Simulation summary

| compound | space group | theory | cV(298 K) [kJ/(kg K)] |
|---|---|---|---|
| rock-salt BaSe | Fm-3m | r2SCAN+rVV10 | 0.226 |